Computed values

the aqueous conversion of [Mn(NO3)(H2O)5]⁺ (octahedral, sextet, ligand bound by 1 O) to [Mn(NO3)(H2O)4]⁺ (octahedral, sextet, ligand bound by 2 O) (balanced by liquid water; ligand, in any protonation state: nitrate) was studied in PBE0-D3(BJ)/SMD//B3LYP-D4 with no outer waters (remark: not checked against measurements), where its standard-state Gibbs free energy change (25 °C) equals -0.5 kJ/mol.

the aqueous conversion of [Ta(HPO4)(OH)4(H2O)]⁻ (octahedral, singlet, ligand bound by 1 phosphoryl O, protonated at phosphoryl O) to [Ta(HPO4)(OH)4]⁻ (octahedral, singlet, ligand bound by 2 phosphoryl O, protonated at phosphoryl O) (balanced by liquid water; ligand, in any protonation state: phosphate) was studied in ωB97M-V/SMD//B3LYP-D4 with no outer waters (remark: not checked against measurements), where its standard-state Gibbs free energy change (25 °C) equals -0.9 kJ/mol.

the aqueous conversion of [Zn(C2H6O2)(H2O)4]²⁺ (octahedral, singlet, ligand bound by 2 alcohol OH, protonated at coordinated alcohol O ×2) to [Zn(C2H6O2)(H2O)5]²⁺ (octahedral, singlet, ligand bound by 1 alcohol OH, protonated at alcohol O and coordinated alcohol O) (balanced by liquid water; ligand, in any protonation state: ethylene glycol) was studied in r²SCAN-D4/SMD//B3LYP-D4 with no outer waters (remark: not checked against measurements), where its standard-state Gibbs free energy change (25 °C) equals 10.5 kJ/mol.

the aqueous conversion of [Ge(C2O4)(OH)2(H2O)2] (octahedral, singlet, ligand bound by 2 carboxyl O) to [Ge(C2O4)(OH)2(H2O)] (trigonal bipyramidal, singlet, ligand bound by 2 carboxyl O) (balanced by liquid water; ligand, in any protonation state: oxalate) was studied in LC-ωPBE-D3(BJ)/SMD//B3LYP-D4 with no outer waters (remark: not checked against measurements), where its standard-state Gibbs free energy change (25 °C) equals -16.6 kJ/mol.